Calculated properties

Formula	Space group	System	Method	Remark	Result
Ti2AlN	P6_3/mmc	vacancy-assisted tin migration, on Al's site, paired with a vacancy of Al	optB86b-vdW on r2SCAN geometries	the same calculation in r2SCAN missed its lab check	activation energy of diffusion at a fixed vacancy concentration 0.46 eV
polar orthorhombic (Pca21) ZrO2 with Ca on 6.25% of the cation sites and compensating vacancies on 3.12% of the O sites	-	(001) film at 0% biaxial strain, one quasi-random Zr30Ca2O62 cell	r2SCAN+rVV10	the polar phase is strongly distorted	crystal volume per cation-sublattice site 34.12 Å^3; average polar anion displacement relative to the fluorite structure 0.179 angstrom; average in-plane normal stress, (σ1 + σ2)/2, tension positive 0.0 GPa
AbC CaB-stacked parallel bilayer of MgCl2 over PtSe2	-	sites lettered from the bottom, anions in capitals, strained to a common lattice	HSE06-D3(BJ) on r2SCAN+rVV10 geometries	not checked against measurements	out-of-plane potential difference (top minus bottom, in vacuum) 75.4 mV
zinc(II) oxide (ZnO)	-	Cu_Zn-Sn_Zn associate, charge +2, spin 1/2, about C1 symmetry, nucleus: O with 1 Cu at 1.91 Å and 3 Zn at 1.97 to 2.00 Å, 1.91 Å from the atom with the most spin	HSE06	-	isotropic hyperfine interaction with the oxygen-17 nucleus -37.4 MHz; ¹⁷O dipolar hyperfine coupling T (A∥ = a_iso + 2T) -15.8 MHz; eQV_zz/h at the ¹⁷O nucleus -1.98 MHz; asymmetry parameter of the electric-field-gradient (EFG) tensor 0.14; net unpaired spin inside the atomic Voronoi polyhedron 0.088 electrons; local s-channel spin population (PAW-sphere projection) 0.005 electrons
zirconium diboride (ZrB2)	P6/mmm	point defect Pt_B	optB86b-vdW on r2SCAN geometries	not checked against measurements; may not be converged with the cell's size	solution energy of Pt relative to bulk Pt and bulk B 3.71 eV
amorphous GeSe	-	reaction Ge-Se + NH3 → Ge-NH2 + H-Se of one molecule with one Ge-Se bond, at one 2.4 Å bond picked as typical, with the attacked Ge bonded to 4 Se, and the leaving Se to 2 Ge at an angle of 98° to the bond	rev-vdW-DF2 on r2SCAN+rVV10 geometries	the same calculation in r2SCAN+rVV10 missed its lab check on reaction energies; a learned potential made the glass	reaction energy relative to the gas-phase molecule and the pristine glass (negative = exothermic) 1.32 eV
amorphous indium gallium zinc oxide with an atomic ratio of In:Ga:Zn = 1:3:6	-	O atom (bonded to 1 In and 3 Zn at 1.92 to 2.10 Å), defect-free, quenched sample 6	HSE06 on r2SCAN geometries	such values missed their lab check; a learned potential made the glass	¹⁷O QCC (C_Q) 2.91 MHz
m-hafnia	-	C_O-Si_Hf associate, charge -1, spin 1/2, on the O site with 4 Hf at a mean 2.20 Å, about C1 symmetry, nucleus: O with 1 Si at 1.66 Å and 2 Hf at 2.06 to 2.14 Å, 2.74 Å from the atom with the most spin	DD-PBE0 on HSE06 geometries	this charge is never the stable one	isotropic hyperfine interaction with the oxygen-17 nucleus -6.43 MHz; ¹⁷O dipolar hyperfine coupling T (A∥ = a_iso + 2T) -2.30 MHz; eQV_zz/h at the ¹⁷O nucleus -2.23 MHz; net unpaired spin inside the atomic Voronoi polyhedron 0.014 electrons